Simulation summary

With r²SCAN, we obtain for LaZn9Ga3 (space group C2/m) an energy width ΔE of the hyperbolic window of 0.00 eV and a ⟨ε2^inter⟩ (800–2500 nm) of 66.
Calculations on C3H9N3O3 (space group P-1, No. 2) with r2SCAN+rVV10 yield a B/G of 3.33, a speed of longitudinal sound waves of 4.07 km s⁻¹, a vt of 1.88 km s⁻¹, an average elastic wave velocity vm of 2.12 km s⁻¹, a Debye temperature (ΘD) of 303 K and a minimum phonon thermal conductivity of 1.0 W/(m·K).
With r2SCAN+U shifted to the HSE06 gap, we obtain for CaCrO(PO4) (space group C2/c, No. 15) a refractive index at 589 nm for light polarized almost perpendicular to the bc plane of 1.76, a real part of the refractive index for E ∥ b at 589 nm of 1.84 and a RI at 589 nm (3° from the c axis) of 1.94.
Calculations on half-Heusler HfIrSb with r²SCAN yield an elastic stiffness C11 of 265 GPa, an elastic stiffness C12 of 121 GPa and an elastic stiffness C44 of 83.3 GPa.